Cu2V2Te3 in P6_3/mmc / DFT (r2SCAN) / bulk modulus: 69 GPa
Rb2Pd in Fm-3m / DFT (r2SCAN) / bulk modulus: 11 GPa
Ge3N4 in I-43d / DFT (r2SCAN) / bulk modulus: 206 GPa [experimental value: Ge3N4 (γ, Fd-3m): bulk modulus = 296 GPa]
MnTi2O5 in Cc / r2SCAN+U / bulk modulus: 174 GPa
Cs3Ag in P6_3/mcm / DFT (r2SCAN) / bulk modulus: 2 GPa
CdHf3N4 in Pm-3m / DFT (r2SCAN) / bulk modulus: 252 GPa
KTlSe in R3m / r2SCAN+rVV10 / bulk modulus: 19 GPa
CaNi8F24 in R32 / DFT (r2SCAN) / bulk modulus: 56 GPa
Li3Ag2Zn4 in P-3m1 / DFT (r2SCAN) / bulk modulus: 66 GPa
Pt6SbS11 in P2/m / DFT (r2SCAN) / bulk modulus: 43 GPa
Cs3MoO4 in Pnma / r2SCAN+U / bulk modulus: 24 GPa
HgZnSi2As4 in I-42m / DFT (r2SCAN) / bulk modulus: 71 GPa
MgInGaTe2Se2 in C2 / r2SCAN+rVV10 / bulk modulus: 33 GPa
Cs2SnBr2Cl4 in I4/mmm / DFT (r2SCAN) / bulk modulus: 11 GPa
LiPd3H4 in Pbam / DFT (r2SCAN) / bulk modulus: 90 GPa
CdVO3 in P-1 / r2SCAN+U / bulk modulus: 154 GPa
(SF3)(BF4) in I23 / r2SCAN+rVV10 / bulk modulus: 5 GPa
IrPS in Pmn2_1 / DFT (r2SCAN) / bulk modulus: 196 GPa
NdScTe2 in R-3m / DFT (r2SCAN) / bulk modulus: 65 GPa
Hf5Zr2N2 in C2/m / DFT (r2SCAN) / bulk modulus: 142 GPa
ReO2 in Pbcn / DFT (r2SCAN) / bulk modulus: 293 GPa
Sc3Au3Sb4 in I-43d / DFT (r2SCAN) / bulk modulus: 90 GPa
InPSe2S2 in P-4 / r2SCAN+rVV10 / bulk modulus: 25 GPa
ScAl3O6 in R3 / DFT (r2SCAN) / bulk modulus: 228 GPa